Computed values

Calculations on holes in C$_{16}$H$_{11}$Cl$_{4}$CsO$_{6}$ [No. 2] with r²SCAN + spin-orbit coupling (remark: The holes are so heavy that they may hop rather than move in bands, which the calculation assumes) yield a maximum PF/τ at room temperature of 7.7 ×10¹⁰ W/(m K² s), a maximum PF/τ at 600 K of 8.1 ×10¹⁰ W/(m K² s) and a maximum PF/τ at 900 K of 7.0 ×10¹⁰ W/(m K² s). Calculations on electrons in AlInSb$_{2}$ [No. 160] with HSE06 + spin-orbit coupling yield a peak τ-scaled power factor σS²/τ at room temperature under the constraint abs(S) ≥ 100 μV K⁻¹ of 9.2 ×10¹⁰ W/(m K² s), a peak τ-scaled power factor σS²/τ at 600 K under the constraint abs(S) ≥ 100 μV K⁻¹ of 34 ×10¹⁰ W/(m K² s) and a peak τ-scaled power factor σS²/τ at 900 K under the constraint abs(S) ≥ 100 μV K⁻¹ of 86 ×10¹⁰ W/(m K² s).